Within r2SCAN+D3(BJ), rhombohedral Bi3AlTe6 in R3m is found to have a theoretical density of 7.151 g/cm^3, an average nearest-neighbour interatomic distance of 2.999 angstrom, a cell length a of 4.271 angstrom, a c-axis lattice parameter of 62.59 angstrom and an average Te-site bond length (first coordination sphere) of 3.079 angstrom.

Within HSE06, tetragonal AlSb in P42/mnm is found to have a theoretical density of 3.998 g/cm^3, an average nearest-neighbour interatomic distance of 2.659 angstrom, a cell length a of 7.516 angstrom, a c-axis lattice parameter of 4.375 angstrom and an average Al-site bond length (4 nearest neighbors) of 2.675 angstrom. In experiments on AlSb (cubic, F-43m), the density is 4.26 g/cm³ (298 K).

rhombohedral RbFeF6 in R-3m was studied in HSE06, where its theoretical density equals 3.252 g/cm^3, its average nearest-neighbour interatomic distance equals 1.905 angstrom, its cell length a equals 7.703 angstrom, its c-axis lattice parameter equals 7.613 angstrom and its average Rb-site bond length (12 nearest neighbors) equals 3.086 angstrom.

orthorhombic Ag2HgPbSe2Te2 in Fmm2 was studied in r2SCAN, where its theoretical density equals 6.761 g/cm^3, its average nearest-neighbour interatomic distance equals 2.690 angstrom, its cell length a equals 8.847 angstrom, its b-axis length equals 9.088 angstrom, its c-axis lattice parameter equals 12.67 angstrom and its average Pb-site bond length (4 nearest neighbors) equals 2.815 angstrom.

triclinic K6B2As3P in P1 was studied in r2SCAN, where its theoretical density equals 2.320 g/cm^3, its average nearest-neighbour interatomic distance equals 2.495 angstrom, its cell length a equals 6.555 angstrom, its b-axis length equals 6.571 angstrom, its c-axis lattice parameter equals 9.160 angstrom and its ⟨dNN⟩ for P equals 1.764 angstrom.

Within r2SCAN, tetragonal NiCuIn4 in I422 is found to have a theoretical density of 8.544 g/cm^3, an average nearest-neighbour interatomic distance of 2.734 angstrom, a cell length a of 6.519 angstrom, a c-axis lattice parameter of 5.319 angstrom and an average Ni-site bond length (10 nearest neighbors) of 2.749 angstrom.

monoclinic KBrF2 in C2/m was studied in PBEsol, where its theoretical density equals 2.726 g/cm^3, its average nearest-neighbour interatomic distance equals 2.154 angstrom and its average nearest-neighbor distance around Br (CN = 2) equals 1.979 angstrom.

Within r2SCAN, tetragonal Sc2Pt2BiSb in P-4m2 is found to have a theoretical density of 10.16 g/cm^3, an average nearest-neighbour interatomic distance of 2.770 angstrom, an average nearest-neighbor distance around Sb (CN = 4) of 2.744 angstrom and an average nearest-neighbor distance around Bi (CN = 4) of 2.820 angstrom.

Hf2Zr4Ni3Ru3 in I4/mmm was studied in r2SCAN, where its theoretical density equals 9.913 g/cm^3, its average nearest-neighbour interatomic distance equals 2.771 angstrom, its cell length a equals 4.557 angstrom, its c-axis lattice parameter equals 19.38 angstrom, its average nearest-neighbor distance around Ru (CN = 8) equals 2.793 angstrom and its average nearest-neighbor distance around Ni (CN = 8) equals 2.794 angstrom.

monoclinic ordered Zn0.5Cd0.5SiGeO5 in C2 was studied in r2SCAN, where its theoretical density equals 5.242 g/cm^3, its average nearest-neighbour interatomic distance equals 1.795 angstrom, its cell length a equals 6.755 angstrom, its b-axis length equals 8.268 angstrom, its c-axis lattice parameter equals 6.827 angstrom and its β angle of the conventional unit cell equals 116.4 °.

orthorhombic Nb4Cu in Fmmm was studied in r2SCAN, where its theoretical density equals 8.601 g/cm^3, its average nearest-neighbour interatomic distance equals 2.714 angstrom, its cell length a equals 3.424 angstrom, its b-axis length equals 4.310 angstrom, its c-axis lattice parameter equals 22.77 angstrom and its average Cu-site bond length (12 nearest neighbors) equals 2.811 angstrom.

orthorhombic HfTaN in Pmn21 was studied in r2SCAN, where its theoretical density equals 14.61 g/cm^3, its average nearest-neighbour interatomic distance equals 2.181 angstrom, its cell length a equals 3.072 angstrom, its b-axis length equals 5.569 angstrom, its c-axis lattice parameter equals 4.963 angstrom and its average Ta-site bond length (3 nearest neighbors) equals 2.182 angstrom.